HfO2:Sn (2 nm, uncomplexed Sn) on SiO2 (1.3 nm); HSE06 trap levels in a multiphonon trap-assisted tunnelling and Tsu-Esaki device model; log₁₀[Jg/(A/cm²)]: -2.94